Simulation summary

When ZnSnN2 (P-6m2) is calculated with r²SCAN, the mean density of states in a window of roughly ±0.2 eV centred on E_F is 0.238 states/eV per atom and the average electron speed at the Fermi level is 2.848 10⁵ m/s.

When Ta2AsP (Imm2) (-2.25% (001) biaxial strain, out-of-plane dimension fixed) is calculated with PBE+SOC (remark: doubtful), the mean density of states in a window of roughly ±0.2 eV centred on E_F is 0.117 states/eV per atom.

When WSnSi (Cmcm) (lattice fixed to that of WGeSi) is calculated with GGA-PBEsol (remark: doubtful), the mean density of states in a window of roughly ±0.2 eV centred on E_F is 0.108 states/eV per atom.

When MoPI (P-6m2) is calculated with LDA, the mean density of states in a window of roughly ±0.2 eV centred on E_F is 0.904 states/eV per atom, the DOS spin polarization near E_F is 56.19 % and the largest atomic spin magnetic moment is 1.534 Bohr magnetons.

We ran PBE+D3(BJ) on NbWS2Se2 (P3m1) and found that its mean density of states in a window of roughly ±0.2 eV centred on E_F is 0.463 states/eV per atom.

When YIn4N5 (I4/mmm) is calculated with AM05, the mean density of states in a window of roughly ±0.2 eV centred on E_F is 0.132 states/eV per atom.

When TaW3Ag (Cm) ([001] axis strained uniaxially by +1%) is calculated with GGA-PBE (remark: doubtful: the average over energy may be far from the value at the Fermi level itself, and can even change the other way), the mean density of states in a window of roughly ±0.2 eV centred on E_F is 0.649 states/eV per atom.

When BaLaCo2O6 (P4/mmm) (without spin polarization) is calculated with LDA+U, the mean density of states in a window of roughly ±0.2 eV centred on E_F is 0.782 states/eV per atom.